First-principles data

Formula & System & Theory & Remark & Result \\
\hline
amorphous SiO2 surface with Si-CH3 species at an areal density of 4.1 nm⁻² & Cl atom (bonded to Al; one of 3 alike) of intact adsorbed AlCl3, coverage 0.69 per nm² & PBEsol ΔSCF on r2SCAN+rVV10 geometries & not checked against measurements; one small patch, and a learned potential made the glass & core-level Cl 2p3/2 binding-energy shift (relative to Cl bonded to Al in gaseous AlCl3) -2.61 eV \\
amorphous ternary oxide containing indium and zinc in a mole ratio of 1 to 2 & Zn atom (neighbours O at 1.91, 1.91 and 1.95 Å; H at 1.83 Å; nearest metal In at 3.00 Å; 1.83 Å from the defect) at an O vacancy holding one H (charge +1; as H on metal; the missing O was bonded to 2 In and 2 Zn; nearest metals Zn at 1.9 Å, In at 2.1 Å, In at 2.3 Å, Zn at 2.9 Å and Zn at 3.5 Å) & LAK ΔSCF on r2SCAN geometries & not checked against measurements; a learned potential made the glass; without the cell's charged background, about 0.2 eV higher per unit of positive charge & core-level Zn 2p binding-energy shift (relative to its element's mean in the defect-free film) 0.33 eV \\